DFT results

Measurements on AlAs (F-43m) find a formation enthalpy of -27 kcal/mol. At the PET-OMat-S (machine-learned potential) level, NiAs-type aluminum arsenide in P6_3/mmc, No. 194 shows a formation energy of -0.20 eV/atom.
According to MACE-MPA-0 (machine-learned potential), TaSiC2 in P-4m2, No. 115 has a formation energy of 0.10 eV/atom.